We ran r2SCAN on VYB4 in P6/mmm, no. 191 and found that its real part of the dielectric constant at a wavelength of 633 nm is 0.32 and its imaginary part of the dielectric function at 633 nm is 24.

We ran r2SCAN on TmAu3Al7 in R-3c and found that its real part of the dielectric constant at a wavelength of 633 nm is 9.6 and its imaginary part of the dielectric function at 633 nm is 34.

We ran r2SCAN on CuIrRhSi in F-43m, no. 216 and found that its real part of the dielectric constant at a wavelength of 633 nm is -0.64 and its imaginary part of the dielectric function at 633 nm is 21.

We ran r2SCAN on Al8Cu4Zr in I4/mmm, no. 139 and found that its real part of the dielectric constant at a wavelength of 633 nm is -2.0 and its imaginary part of the dielectric function at 633 nm is 30.

When VTiGeC in P-3m1, no. 164 is calculated with r2SCAN, the real part of the dielectric constant at a wavelength of 633 nm is 2.8 and the imaginary part of the dielectric function at 633 nm is 18.

When La6P3Se2S in C2/m, no. 12 is calculated with r²SCAN+rVV10, the real part of the dielectric constant at a wavelength of 633 nm is 4.4 and the imaginary part of the dielectric function at 633 nm is 0.83.

We ran r2SCAN on PdLaAs in P63/mmc, no. 194 and found that its real part of the dielectric constant at a wavelength of 633 nm is 7.7 and its imaginary part of the dielectric function at 633 nm is 23.

We ran r2SCAN on GaIn in C2/m, no. 12 and found that its real part of the dielectric constant at a wavelength of 633 nm is -33 and its imaginary part of the dielectric function at 633 nm is 33.

We ran r2SCAN on InPtMg5 in P4/mmm, no. 123 and found that its real part of the dielectric constant at a wavelength of 633 nm is -11 and its imaginary part of the dielectric function at 633 nm is 21.

We ran r2SCAN on InPd2 in C2/m, no. 12 and found that its real part of the dielectric constant at a wavelength of 633 nm is -8.5 and its imaginary part of the dielectric function at 633 nm is 17.

We ran r2SCAN on AgCuPd2 in P4/mmm, no. 123 and found that its real part of the dielectric constant at a wavelength of 633 nm is -8.5 and its imaginary part of the dielectric function at 633 nm is 15.

When AuNiZr4 in P4/mcc, no. 124 is calculated with r2SCAN, the real part of the dielectric constant at a wavelength of 633 nm is -9.6 and the imaginary part of the dielectric function at 633 nm is 20.

We ran r2SCAN on Al3Cu2Hf3 in Cmcm, no. 63 and found that its real part of the dielectric constant at a wavelength of 633 nm is -2.9 and its imaginary part of the dielectric function at 633 nm is 16.

We ran r2SCAN on SnTiHf in P63/mmc, no. 194 and found that its real part of the dielectric constant at a wavelength of 633 nm is 1.8 and its imaginary part of the dielectric function at 633 nm is 16.

We ran r2SCAN on ZnNiY in Pmma, no. 51 and found that its real part of the dielectric constant at a wavelength of 633 nm is -6.0 and its imaginary part of the dielectric function at 633 nm is 18.

When Zn3BaP3 in Pm-3n, no. 223 is calculated with r2SCAN, the real part of the dielectric constant at a wavelength of 633 nm is 6.3 and the imaginary part of the dielectric function at 633 nm is 1.6.

When Ru3PtAl4 in Pmmm is calculated with r2SCAN, the real part of the dielectric constant at a wavelength of 633 nm is 2.0 and the imaginary part of the dielectric function at 633 nm is 9.8.

We ran r2SCAN on CaSi3 in I4/mmm, no. 139 and found that its real part of the dielectric constant at a wavelength of 633 nm is -3.7 and its imaginary part of the dielectric function at 633 nm is 23.

When Sc3Pt2Ga3 in P-62m is calculated with r2SCAN, the real part of the dielectric constant at a wavelength of 633 nm is -9.4 and the imaginary part of the dielectric function at 633 nm is 19.

When MoWC in P21/c, no. 14 is calculated with r2SCAN, the real part of the dielectric constant at a wavelength of 633 nm is -0.78 and the imaginary part of the dielectric function at 633 nm is 21.

We ran r2SCAN on B11 AgTi in P4/nmm, no. 129 and found that its real part of the dielectric constant at a wavelength of 633 nm is -5.9 and its imaginary part of the dielectric function at 633 nm is 29.

We ran r2SCAN on BaMg8Zn4 in I4/mmm and found that its real part of the dielectric constant at a wavelength of 633 nm is -25 and its imaginary part of the dielectric function at 633 nm is 20.

We ran r2SCAN on Pt2LaB in P6222, no. 180 and found that its real part of the dielectric constant at a wavelength of 633 nm is 0.06 and its imaginary part of the dielectric function at 633 nm is 15.

We ran r²SCAN+rVV10 on YbLaSe3 in Cmcm, no. 63 and found that its real part of the dielectric constant at a wavelength of 633 nm is 7.4 and its imaginary part of the dielectric function at 633 nm is 1.4.

We ran r²SCAN+rVV10 on ZrCuCsTeS2 in Cmcm, no. 63 and found that its real part of the dielectric constant at a wavelength of 633 nm is 7.6 and its imaginary part of the dielectric function at 633 nm is 8.5.

We ran r2SCAN on Al2Ir2Co2FeTi in P-4m2, no. 115 and found that its real part of the dielectric constant at a wavelength of 633 nm is 22 and its imaginary part of the dielectric function at 633 nm is 24.

We ran r2SCAN on Zn2Mg5Ca in Immm, no. 71 and found that its real part of the dielectric constant at a wavelength of 633 nm is -19 and its imaginary part of the dielectric function at 633 nm is 19.

When V4SiC2 in Cmcm, no. 63 is calculated with r2SCAN, the real part of the dielectric constant at a wavelength of 633 nm is -0.88 and the imaginary part of the dielectric function at 633 nm is 22.

We ran r2SCAN on Ta5Fe4Ru in P4/mmm and found that its real part of the dielectric constant at a wavelength of 633 nm is 6.8 and its imaginary part of the dielectric function at 633 nm is 24.

When ZnAg2Ba3 in P4/mmm, no. 123 is calculated with r2SCAN, the real part of the dielectric constant at a wavelength of 633 nm is 0.75 and the imaginary part of the dielectric function at 633 nm is 5.6.

We ran r2SCAN on CuNi2Ta in Pmmn, no. 59 and found that its real part of the dielectric constant at a wavelength of 633 nm is 9.8 and its imaginary part of the dielectric function at 633 nm is 26.

We ran r2SCAN on MgBa4Sb3O12 in Im-3m, no. 229 and found that its real part of the dielectric constant at a wavelength of 633 nm is 2.7 and its imaginary part of the dielectric function at 633 nm is 0.14.